Computed values

r²SCAN+rVV10 predicts that the reaction SiH3(NiPr2) → SiH2(NiPr2)* + H* (SiH3(NiPr2) = (diisopropylamino)silane) at a full inhibitor layer of (dimethylamino)trimethylsilane (bound by SiMe3(NMe2) → SiC5H14N* + ½ H2; 1.9 per nm²) on pristine Ru(0001) (1.57 nm² cell) (remark: other bonds change too; the inhibitors move aside, over an unknown barrier) has a transition-state Si–H distance (reacting atoms) of 2.31 Å, a transition-state Si–Ru distance (reacting atoms) of 2.47 Å and a transition-state H–Ru distance (reacting atoms) of 1.63 Å.